Simulation summary

TASK predicts that O-site C with added H close to the a-HfO2/a-InGaZn4O7 interface (a-InGaZn4O7 side of interface 1, d = 3.7 Å) (remark: one site in one model; shallow levels aren't counted; the passivant doesn't stay bonded at the defect; includes a wider rearrangement of the stack) has a charge state stable throughout the band gap of amorphous InGaZn4O7 of 5 e.